Compound & Symmetry & Case & Theory & Remark & Result \\
\hline
Cu2BeSiS4 & I-42m & nitrogen atom occupying a sulfur lattice site & r2SCAN with HSE06 band edges & - & unpaired-electron count n_unp at a net charge of 0 1; unpaired-electron count n_unp at a net charge of -1 0.00 \\
La4Al2O9 & P2_1/c & fluorine atom occupying an oxygen lattice site, site 4e at 0.43 0 0.11 & r2SCAN with HSE06 band edges & further charges may be stable & unpaired-electron count n_unp at a net charge of +1 0.00; unpaired-electron count n_unp at a net charge of 0 1 \\
Y3ScO6 & Ia-3 & scandium on the yttrium site & r2SCAN with HSE06 band edges & - & unpaired-electron count n_unp at a net charge of +2 0.00; unpaired-electron count n_unp at a net charge of +1 1; unpaired-electron count n_unp at a net charge of 0 0.00; unpaired-electron count n_unp at a net charge of -1 1 \\
AgGaTeSe & Cc & selenium vacancy & r2SCAN+rVV10 with HSE06 band edges & - & unpaired-electron count n_unp at a net charge of +2 0.00; unpaired-electron count n_unp at a net charge of 0 0.00; unpaired-electron count n_unp at a net charge of -1 1; unpaired-electron count n_unp at a net charge of -2 0.00 \\
tricalcium borate & R-3c & beryllium atom occupying a boron lattice site & r2SCAN with HSE06 band edges & further charges may be stable & unpaired-electron count n_unp at a net charge of 0 1; unpaired-electron count n_unp at a net charge of -1 0.00 \\
BaBiSbO6 & P-31c & oxygen vacancy & r2SCAN with HSE06 band edges & further charges may be stable & unpaired-electron count n_unp at a net charge of +2 0.00; unpaired-electron count n_unp at a net charge of +1 1; unpaired-electron count n_unp at a net charge of 0 0.00 \\
Zn2SnSiN4 & Pmn2_1 & silicon vacancy & r2SCAN with HSE06 band edges & - & unpaired-electron count n_unp at a net charge of +2 0.00; unpaired-electron count n_unp at a net charge of +1 1; unpaired-electron count n_unp at a net charge of 0 0.00; unpaired-electron count n_unp at a net charge of -1 1 \\
NaInSnS4 & I-4 & sulfur vacancy & r2SCAN+rVV10 with HSE06 band edges & - & unpaired-electron count n_unp at a net charge of +2 0.00; unpaired-electron count n_unp at a net charge of 0 0.00; unpaired-electron count n_unp at a net charge of -1 1; unpaired-electron count n_unp at a net charge of -2 0.00 \\
CuMg2AlSe4 & I-42m & selenium vacancy & r2SCAN with HSE06 band edges & - & unpaired-electron count n_unp at a net charge of +2 0.00; unpaired-electron count n_unp at a net charge of 0 0.00; unpaired-electron count n_unp at a net charge of -1 1 \\
AlSiO3 & P-31m & silicon vacancy & r2SCAN with HSE06 band edges & - & unpaired-electron count n_unp at a net charge of +1 1; unpaired-electron count n_unp at a net charge of 0 2; unpaired-electron count n_unp at a net charge of -1 1; unpaired-electron count n_unp at a net charge of -2 0.00; unpaired-electron count n_unp at a net charge of -3 1; unpaired-electron count n_unp at a net charge of -4 0.00 \\
Nb2Pd3Se8 & Pbam & titanium atom occupying a niobium lattice site & r2SCAN with HSE06 band edges & - & unpaired-electron count n_unp at a net charge of 0 1; unpaired-electron count n_unp at a net charge of -1 0.00 \\
Cu3NbSe2S2 & Cmm2 & W on Nb's site & r2SCAN with HSE06 band edges & further charges may be stable & unpaired-electron count n_unp at a net charge of +1 0.00; unpaired-electron count n_unp at a net charge of 0 1 \\